First-principles data

Task: estimate the TASK result for VAu [P2₁/m, monoclinic].
Answer: theoretical electronic band gap 0.00 eV

Q: What does r²SCAN give for the rocksalt tin selenide (001) surface (14.9 Å film)?
A: The theoretical electronic band gap is 0.24 eV.
Experiment gives bulk SnSe (orthorhombic distorted rock salt) a band gap of 0.9 eV (300 K, indirect).

Q: What does HSE06 give for the Ca₄PtAu (001) surface [C2/c, monoclinic] (5.5 Å film)?
A: The theoretical electronic band gap is 0.00 eV.

Task: estimate the HISS result for the CaSc₄Zn₅ (101) surface [P4/mmm, tetragonal] (6.6 Å film).
Answer: theoretical electronic band gap 0.00 eV